First-principles data

Calculations on CaGa6 (space group P4/mmm, no. 123) with r2SCAN yield a real part of the dielectric function at 633 nm of -1.1 and an ε″(633 nm) of 35.